Computed values

| compound | symmetry | functional | remark | ΔE<sub>mix</sub> vs. Cm WMoSe<sub>4</sub> and Cm WMoS<sub>4</sub> [meV/atom] |
|---|---|---|---|---|
| Mo<sub>2</sub>S<sub>7</sub>SeW<sub>2</sub> | P1, no. 1 | DFT (LDA) | doubtful: it includes the strain energy of another functional's geometry | 1.404 |